DFT results

a shorted capacitor of wurtzite Al0.67Sc0.33N (0001) between Mo(110) electrodes (8 cation planes thick, ordered alloy with zigzag chains of the rarer cation, bcc Mo strained to fit the film, abrupt single-domain model, with 1/3 N removed and 1/3 O added for each outermost cation at its top interface, polarized away from the top interface) was studied in PBEsol with a finer k-mesh on r²SCAN+rVV10 geometries (remark: not checked against measurements; includes any change in the interface's reconstruction), where its ΔE relative to the stoichiometric interface, N2 and O2 references at 0 K, uncorrected equals -2.47 eV per N replaced.